Calculated properties

tetragonal Cd2SeTe (P-4m2, No. 115), -0.8% biaxial strain in the (001) plane by DFT (PBEsol) -> lowest zone-centre optic mode frequency (negative when imaginary) 34.99 cm^-1